Simulation summary

At the DFT (r2SCAN) level, substitutional Ag on the Si site at the interstitial-type Frank partial dislocation in Si [Fd-3m, no. 227] (Burgers vector 1/3⟨111⟩, line along ⟨110⟩, fault plane (111), core structure: 5/7 ring, with every atom fourfold, one defect per 15.4 Å of line) (remark: this method missed its lab check) shows a defect–dislocation interaction energy, attraction counted as positive, Fermi energy 0.16 eV above the valence band edge of 2.02 eV and a defect–dislocation interaction energy, attraction counted as positive, Fermi energy 0.42 eV above the valence band edge of 2.28 eV.